Computed values

- a-Al₂O₃ (7.2 OH/nm²), reaction OH* + nPrCOOH → C4H7O2* + H2O (nPrCOOH = butanoic acid), 10 Pa gas pressure, 1.11 nm² cell: transition-state theory on r²SCAN+rVV10 (remark: this method missed its lab check on sticking probabilities; one patch of a glass that a learned potential made; other bonds change too; the slab has a lower form; with estimated vibrations) log10 of the site-normalised net rate (s⁻¹) at 150 °C, parallel reactions not considered 4.4, log10 of the site-normalised net rate (s⁻¹) at 250 °C, parallel reactions not considered 4.4, log10 of the site-normalised net rate (s⁻¹) at 350 °C, parallel reactions not considered 4.3, log10 of the site-normalised net rate (s⁻¹) at 450 °C, parallel reactions not considered 4.2
- β-Si₃N₄(0001) with mixed OH/NH termination (6.0 and 6.0 groups per nm², respectively), reaction Mo(MeCp)(CO)2(NO) → Mo(MeCp)(CO)(NO)* + CO (Mo(MeCp)(CO)2(NO) = dicarbonyl(methylcyclopentadienyl)(nitrosyl)molybdenum), 10 Pa gas pressure, 1.50 nm² cell: transition-state theory on r²SCAN+rVV10 (remark: this method missed its lab check on sticking probabilities; a lower path may exist; the slab has a lower form; with estimated vibrations) log10 of the site-normalised net rate (s⁻¹) at 150 °C, parallel reactions not considered -11.5, log10 of the site-normalised net rate (s⁻¹) at 250 °C, parallel reactions not considered -9.6, log10 of the site-normalised net rate (s⁻¹) at 350 °C, parallel reactions not considered -8.2, log10 of the site-normalised net rate (s⁻¹) at 450 °C, parallel reactions not considered -7.2
- clean Mo(110), reaction [C5H14NSi]* + InMe3 → Me* + [C5H14NSi]InMe2* (InMe3 = trimethylindium) at a full inhibitor layer of (dimethylamino)trimethylsilane (bound by SiMe3(NMe2) → SiC5H14N* + ½ H2; 2.0 per nm²), 10 Pa gas pressure, 1.54 nm² cell: transition-state theory on optB88-vdW//r²SCAN+rVV10 (remark: not checked against measurements; from a constrained structure, not a true saddle; the product can fall back, so it assumes a further step that takes 1 s; with estimated vibrations) log10 of the site-normalised net rate (s⁻¹) at 150 °C, parallel reactions not considered -17.1, log10 of the site-normalised net rate (s⁻¹) at 250 °C, parallel reactions not considered -16.7, log10 of the site-normalised net rate (s⁻¹) at 350 °C, parallel reactions not considered -16.3
- bare TiN(100), reaction IMe → C5H7N2* + H* (by C-H scission, with the H going to the surface's N; IMe = 1,3-dimethylimidazol-2-ylidene), 1.16 nm² cell, gas at 10 Pa: transition-state theory on rev-vdW-DF2//r²SCAN+rVV10 (remark: this method missed its lab check on sticking probabilities; the product can fall back, so it assumes a further step that takes 1 s; with estimated vibrations) log10 of the site-normalised net rate (s⁻¹) at 150 °C, parallel reactions not considered -10.8, log10 of the site-normalised net rate (s⁻¹) at 250 °C, parallel reactions not considered -10.0, log10 of the site-normalised net rate (s⁻¹) at 350 °C, parallel reactions not considered -10.8, log10 of the site-normalised net rate (s⁻¹) at 450 °C, parallel reactions not considered -11.4
- Si(100)-(2×1) with Cl-Si-Si-Cl surface dimers (one Cl per dimer atom), reaction GeH4 → GeH3* + H* (opening one of the surface's Si-Si bonds), 10 Pa gas pressure, 1.18 nm² cell: transition-state theory on HSE06-D3(BJ)//r²SCAN+rVV10 (remark: r2SCAN+rVV10 missed its lab check on sticking probabilities; an approximate top, which may be no true saddle; the product can fall back, so it assumes a further step that takes 1 s) log10 of the site-normalised net rate (s⁻¹) at 150 °C, parallel reactions not considered -20.9, log10 of the site-normalised net rate (s⁻¹) at 250 °C, parallel reactions not considered -16.5, log10 of the site-normalised net rate (s⁻¹) at 350 °C, parallel reactions not considered -14.2, log10 of the site-normalised net rate (s⁻¹) at 450 °C, parallel reactions not considered -13.7
- clean Ru(0001), reaction HfCp(NMe2)3 → Hf(C5H5)(NMe2)2* + NMe2* (HfCp(NMe2)3 = (cyclopentadienyl)tris(dimethylamido)hafnium) at a full inhibitor layer of butylphosphonic acid (bound by BuPO3H2 → PC4H10O3* + ½ H2; 5.7 per nm²), 10 Pa gas pressure, 1.57 nm² cell: transition-state theory on optB88-vdW//r²SCAN+rVV10 (remark: not checked against measurements; a surface atom is drawn up, over an unknown barrier; from a constrained structure, not a true saddle; the final products' energy is unknown; the reference layer relaxed to a lower form; the top may be a constrained point on the way into the layer; with estimated vibrations) log10 of the site-normalised net rate (s⁻¹) at 150 °C, parallel reactions not considered -71.5, log10 of the site-normalised net rate (s⁻¹) at 250 °C, parallel reactions not considered -59.2, log10 of the site-normalised net rate (s⁻¹) at 350 °C, parallel reactions not considered -50.8
- amorphous HfO2 with 6.7 OH per nm², reaction BuNH2 → C4H10N* + H* (by N-H scission; BuNH2 = butylamine), 1.19 nm² cell, gas at 10 Pa: transition-state theory on rev-vdW-DF2//r²SCAN+rVV10 (remark: this method missed its lab check on sticking probabilities; a lower path may exist; one patch of a glass that a learned potential made; the product can fall back, so it assumes a further step that takes 1 s; with estimated vibrations) log10 of the site-normalised net rate (s⁻¹) at 150 °C, parallel reactions not considered -12.1, log10 of the site-normalised net rate (s⁻¹) at 250 °C, parallel reactions not considered -12.1, log10 of the site-normalised net rate (s⁻¹) at 350 °C, parallel reactions not considered -12.5, log10 of the site-normalised net rate (s⁻¹) at 450 °C, parallel reactions not considered -12.7
- a-SiO₂ (4.1 OH/nm²), reaction O-H* + HfCl4 → O-HfCl3* + HCl at a full inhibitor layer of 1,3-dimethylimidazol-2-ylidene (bound by IMe + H* → C5H9N2*; 0.7 per nm²), 10 Pa gas pressure, 1.45 nm² cell: transition-state theory on HSE06-D3(BJ)//r²SCAN+rVV10 (remark: not checked against measurements; one patch of a glass that a learned potential made; the slab has a lower form; with estimated vibrations) log10 of the site-normalised net rate (s⁻¹) at 150 °C, parallel reactions not considered 2.9, log10 of the site-normalised net rate (s⁻¹) at 250 °C, parallel reactions not considered 4.0, log10 of the site-normalised net rate (s⁻¹) at 350 °C, parallel reactions not considered 4.1
- clean W(110), reaction Zr(NMe2)4 → C8H23N4Zr* + H* (by C-H scission; Zr(NMe2)4 = tetrakis(dimethylamido)zirconium) at a full inhibitor layer of (dimethylamino)trimethylsilane (bound by SiMe3(NMe2) → SiC5H14N* + ½ H2; 2.0 per nm²), 10 Pa gas pressure, 1.48 nm² cell: transition-state theory on r²SCAN+rVV10 (remark: not checked against measurements; a product has no bond to the surface, and might desorb; an unconfirmed saddle; assumes that the H is carried off; the inhibitors move aside, over an unknown barrier; with estimated vibrations) log10 of the site-normalised net rate (s⁻¹) at 150 °C, parallel reactions not considered -7.5, log10 of the site-normalised net rate (s⁻¹) at 250 °C, parallel reactions not considered -7.5, log10 of the site-normalised net rate (s⁻¹) at 350 °C, parallel reactions not considered -7.5
- hydroxylated ZrO₂(-111) in the monoclinic phase, with 4.5 bridging OH/nm², reaction O-H* + Ru(EtCp)2 → O-Ru(EtCp)* + EtCpH (Ru(EtCp)2 = bis(ethylcyclopentadienyl)ruthenium) at a full inhibitor layer of butanal (bound by butanal + H* → C4H9O*; 3.0 per nm²), 10 Pa gas pressure, 1.33 nm² cell: transition-state theory on ωB97M-V//r²SCAN+rVV10 (remark: not checked against measurements; from a constrained structure, not a true saddle; the final products' energy is unknown; with estimated vibrations) log10 of the site-normalised net rate (s⁻¹) at 150 °C, parallel reactions not considered -43.1, log10 of the site-normalised net rate (s⁻¹) at 250 °C, parallel reactions not considered -35.2, log10 of the site-normalised net rate (s⁻¹) at 350 °C, parallel reactions not considered -29.9
- clean Pt(111), reaction [C5H7O2]* + Ru(tmm)(CO)3 → [C5H7O2]Ru(tmm)(CO)2* + CO (Ru(tmm)(CO)3 = tricarbonyl(trimethylenemethane)ruthenium) at a full inhibitor layer of acetylacetone (enol) (bound by Hacac → C5H7O2* + ½ H2; 2.4 per nm²), 10 Pa gas pressure, 1.67 nm² cell: transition-state theory on r²SCAN+rVV10 (remark: not checked against measurements; an unconfirmed saddle; with estimated vibrations) log10 of the site-normalised net rate (s⁻¹) at 150 °C, parallel reactions not considered -16.0, log10 of the site-normalised net rate (s⁻¹) at 250 °C, parallel reactions not considered -13.3, log10 of the site-normalised net rate (s⁻¹) at 350 °C, parallel reactions not considered -11.4
- Cu₂O(100) with a bridging OH density of 5.6 nm⁻², as a model of the native oxide on Cu, reaction Mo(NMe2)4 → Mo(NMe2)3* + NMe2* (with further changes of bonds; Mo(NMe2)4 = tetrakis(dimethylamido)molybdenum), 10 Pa gas pressure, 1.43 nm² cell: transition-state theory on optB88-vdW//r²SCAN+rVV10 (remark: r2SCAN+rVV10 missed its lab check on sticking probabilities; a lower path may exist; its electronic state is in doubt; other bonds change too; the product can fall back, so it assumes a further step that takes 1 s; with estimated vibrations) log10 of the site-normalised net rate (s⁻¹) at 150 °C, parallel reactions not considered -0.1, log10 of the site-normalised net rate (s⁻¹) at 250 °C, parallel reactions not considered -1.3, log10 of the site-normalised net rate (s⁻¹) at 350 °C, parallel reactions not considered -3.6, log10 of the site-normalised net rate (s⁻¹) at 450 °C, parallel reactions not considered -5.4
- a-TiO₂ (4.1 OH/nm²), reaction C2H3O2* + H2O → AcOH + OH* at a full inhibitor layer of acetic acid (bound by AcOH + OH* → C2H3O2* + H2O; 4.1 per nm²), 10 Pa gas pressure, 1.46 nm² cell: transition-state theory on optB88-vdW//r²SCAN+rVV10 (remark: r2SCAN+rVV10 missed its lab check on layers' densities and losses; includes a rearrangement of the surface; one patch of a glass that a learned potential made; the loss may only thin the layer) log10 of the site-normalised net rate (s⁻¹) at 150 °C, parallel reactions not considered -0.2, log10 of the site-normalised net rate (s⁻¹) at 250 °C, parallel reactions not considered 1.0, log10 of the site-normalised net rate (s⁻¹) at 350 °C, parallel reactions not considered 1.9, log10 of the site-normalised net rate (s⁻¹) at 450 °C, parallel reactions not considered 2.5
- amorphous Ta2O5 with 4.7 OH per nm², reaction [C6H6N]* + MoCl5 → Cl* + [C6H6N]MoCl4 at a full inhibitor layer of aniline (bound by aniline + OH* → C6H6N* + H2O; 3.9 per nm²), less one molecule per cell,, 1.27 nm² cell, gas at 10 Pa: transition-state theory on optB88-vdW//r²SCAN+rVV10 (remark: not checked against measurements; an unconfirmed saddle; in the adsorbed product the ligand only bridges to the surface; one patch of a glass that a learned potential made; the adsorbed precursor is ionized, so this holds only at about one per cell; the separated products may be too high; the slab has a lower form; with estimated vibrations) log10 of the site-normalised net rate (s⁻¹) at 250 °C, parallel reactions not considered 3.1, log10 of the site-normalised net rate (s⁻¹) at 400 °C, parallel reactions not considered 2.3, log10 of the site-normalised net rate (s⁻¹) at 550 °C, parallel reactions not considered 1.7
- clean Cu(111), reaction HfCpCl3 → Hf(C5H5)Cl2* + Cl* (HfCpCl3 = trichloro(cyclopentadienyl)hafnium), 10 Pa gas pressure, 0.88 nm² cell: transition-state theory on r²SCAN+rVV10 (remark: this method missed its lab check on sticking probabilities; the product can fall back, so it assumes a further step that takes 1 s) log10 of the site-normalised net rate (s⁻¹) at 150 °C, parallel reactions not considered 1.2, log10 of the site-normalised net rate (s⁻¹) at 250 °C, parallel reactions not considered -1.6, log10 of the site-normalised net rate (s⁻¹) at 350 °C, parallel reactions not considered -3.5, log10 of the site-normalised net rate (s⁻¹) at 450 °C, parallel reactions not considered -4.9